Simulation summary

We ran r2SCAN on K2ThS3 in C2/m and found that its D_calc is 3.86 g/cm^3, its energy relative to competing phases is -108 meV/atom and its energy of cohesion is 4.73 eV/atom.
When MgTe3O8 in P4_2/m is calculated with r²SCAN+rVV10, the D_calc is 6.10 g/cm^3, the energy relative to competing phases is 97 meV/atom and the energy of cohesion is 4.05 eV/atom.
We ran r²SCAN+rVV10 on MgInAlS4 in P4_122 and found that its D_calc is 3.46 g/cm^3, its energy relative to competing phases is 30 meV/atom and its energy of cohesion is 4.13 eV/atom.
When HoRu2B2 in Fddd is calculated with r2SCAN, the D_calc is 9.14 g/cm^3, the energy relative to competing phases is -29 meV/atom and the density of states at the Fermi level is 0.25 per eV per atom.
We ran r2SCAN on Ti2ON2 in P1 and found that its D_calc is 4.43 g/cm^3, its energy relative to competing phases is 59 meV/atom and its energy of cohesion is 6.49 eV/atom.
When SnTa2Se4 in Imm2 is calculated with r²SCAN+rVV10, the D_calc is 8.06 g/cm^3, the energy relative to competing phases is 48 meV/atom, the energy of cohesion is 5.18 eV/atom and the density of states at the Fermi level is 0.36 per eV per atom.
When La2Y2O in P4/mmm is calculated with r²SCAN+rVV10, the D_calc is 5.91 g/cm^3, the energy relative to competing phases is 49 meV/atom, the energy of cohesion is 5.26 eV/atom and the density of states at the Fermi level is 0.72 per eV per atom.
We ran r²SCAN+rVV10 on CsI2F in P4/mmm and found that its D_calc is 4.54 g/cm^3, its energy relative to competing phases is 26 meV/atom and its energy of cohesion is 2.62 eV/atom.
When Sr4Cu2O7 in Cmmm is calculated with r²SCAN+rVV10, the D_calc is 4.64 g/cm^3, the energy relative to competing phases is 145 meV/atom and the energy of cohesion is 4.88 eV/atom.
We ran r2SCAN on Nd6TmS8 in Fm-3m and found that its D_calc is 5.70 g/cm^3, its energy relative to competing phases is -2 meV/atom and its density of states at the Fermi level is 0.35 per eV per atom.
We ran r²SCAN+U on Mg6NiO8 in Fm-3m and found that its D_calc is 3.82 g/cm^3 and its energy relative to competing phases is -15 meV/atom.
When Na2CdGe2S6 in Cc is calculated with r²SCAN+rVV10, the D_calc is 3.15 g/cm^3, the energy relative to competing phases is -1 meV/atom and the energy of cohesion is 3.55 eV/atom. When it is measured, the density is 3.128 g/cm³ (monoclinic, calculated from X-ray cell).